r²SCAN run on BaCuIn3 in I4mm, no. 107 finished: plasma frequency = 5.4 eV, root-mean-square Fermi velocity = 0.87 ×10⁶ m/s, Fermi-level density of states g(E_F) summed over spin = 0.39 per eV per atom, EPC constant λ = 0.39, transport e-ph coupling strength (λ_tr) = 0.37, energy below which phonons contribute 50% of the transport coupling constant λ_tr = 9.9 meV
HSE06 run on Gd3InO6 in R-3, no. 148 finished: high-frequency dielectric constant = 3.75, refr. index = 1.94, birefringence = 0.025, sub-bandgap reflectance = 0.102, α_e = 17.2 Å³ per formula unit
r2SCAN+rVV10 run on MgGa2Te4 in I-4, no. 82, 300 K finished: lattice thermal conductivity = 4.1 W/(m K), lattice contribution to thermal conductivity in the isotopically pure limit = 4.2 W/(m K), phonon thermal conductivity for a grain size of 100 nm = 2.3 W/(m K), thermal diffusivity due to phonons = 3.3 mm²/s, C_V = 1.24 MJ/(m³ K), heat-capacity-weighted phonon–phonon linewidth in per cent of frequency = 0.88
r2SCAN+rVV10 and r2SCAN run on Al4(P2S6)3 in C2, no. 5 (remark: signs depend on the cell's orientation) finished: e34 component of the piezoelectric stress tensor = 0.01 C m⁻², e36 component of the piezoelectric stress tensor = 0.00 C m⁻²